Simulation summary

* BaCaF4 in No. 166, Na_Ba defect, 1 out of 4: PET-OMat-S (machine-learned potential) substitution energy 5.99 eV